DFT results

compound	space group	method	elastic constant C44 [GPa]	ν (Hill average)	longitudinal sound speed in the polycrystalline material [km/s]	polycrystalline transverse sound velocity [km/s]	Debye temperature derived from elastic moduli [K]
Sn2Cu3Ag3	No. 187	MACE-MPA-0 (machine-learned potential)	27.02	0.368	3.430	1.565	204.0